Calculated properties

Crystal & Theory & Remark & Result \\
\hline
a single Ti adatom at an A step (with a square microfacet) of Cu(111) & transition-state theory on r²SCAN+rVV10 & this method missed its lab check on barriers; the adatom is metastable, as it's lower once it enters or rearranges the surface; the prefactor is assumed, and may be tenfold off & rate per path of descending the step by exchange (25 °C) 2100 s⁻¹; rate per path of descending the step by exchange (100 °C) 120000 s⁻¹; rate per path of descending the step by exchange (250 °C) 1.3e+07 s⁻¹; rate per path of descending the step by exchange (400 °C) 1.7e+08 s⁻¹ \\
single manganese adatom at the B-type step edge, with its triangular microfacet, on rhodium (111) & transition-state theory on RPBE with PBEsol's prefactor & the same calculation in r2SCAN+rVV10 missed its lab check on barriers; the prefactor is assumed, and may be tenfold off & rate per path of descending the step by exchange (25 °C) 7300 s⁻¹; rate per path of descending the step by exchange (100 °C) 370000 s⁻¹; rate per path of descending the step by exchange (250 °C) 3.2e+07 s⁻¹; rate per path of descending the step by exchange (400 °C) 3.8e+08 s⁻¹ \\
single tantalum adatom at the B-type step edge, with its triangular microfacet, on osmium (0001) & transition-state theory on PBEsol with r²SCAN+rVV10's prefactor & the same calculation in r2SCAN+rVV10 missed its lab check on barriers; the prefactor is assumed, and may be tenfold off & rate per path of descending the step by exchange (25 °C) 5.9e-08 s⁻¹; rate per path of descending the step by exchange (100 °C) 0.00051 s⁻¹; rate per path of descending the step by exchange (250 °C) 16 s⁻¹; rate per path of descending the step by exchange (400 °C) 4800 s⁻¹ \\
isolated Pt adatom at a close-packed step edge of V(110) & transition-state theory on RPBE with PBEsol's prefactor & the same calculation in r2SCAN+rVV10 missed its lab check on barriers; the program warned about an electronic state; the prefactor is assumed, and may be tenfold off & rate per path of descending the step by exchange (25 °C) 1.1e+06 s⁻¹; rate per path of descending the step by exchange (100 °C) 1.9e+07 s⁻¹; rate per path of descending the step by exchange (250 °C) 4.6e+08 s⁻¹; rate per path of descending the step by exchange (400 °C) 2.7e+09 s⁻¹ \\
isolated Al adatom at an Ni-alloyed B-type step edge on Al(111) (Ni in alternate edge sites) & transition-state theory on RPBE with r²SCAN+rVV10's prefactor & the same calculation in r2SCAN+rVV10 missed its lab check on barriers; the adatom is metastable, as it's lower once it enters or rearranges the surface; probably depends on the cell's size; the clean slab's structure differs between functionals; the added element's arrangement is assumed & rate per path of descending the step by exchange (25 °C) 8.2e+09 s⁻¹; rate per path of descending the step by exchange (100 °C) 2.8e+10 s⁻¹; rate per path of descending the step by exchange (250 °C) 1.1e+11 s⁻¹ \\
single Co adatom at an A step (with a square microfacet) of Zr(0001) & transition-state theory on RPBE with PBEsol's prefactor & the same calculation in r2SCAN+rVV10 missed its lab check on barriers; the program warned about an electronic state; functionals disagree on its spin; the slab's magnetism may be an artefact; the prefactor is assumed, and may be tenfold off & rate per path of descending the step by exchange (25 °C) 3e+06 s⁻¹; rate per path of descending the step by exchange (100 °C) 5e+07 s⁻¹; rate per path of descending the step by exchange (250 °C) 1.2e+09 s⁻¹; rate per path of descending the step by exchange (400 °C) 7e+09 s⁻¹ \\